Simulation summary

[r2SCAN meta-GGA] an O vacancy with added F near the interface of amorphous HfO2 on amorphous SiO2, 0.3 Å into the amorphous HfO2 from interface 1 (remark: one site in one model; a lower structure may be missing; not checked against measurements): binding energy (positive if bound) relative to interstitial F 4.8 Å into the amorphous SiO2 (Fermi level at the VBM of amorphous HfO2) = 3.54 eV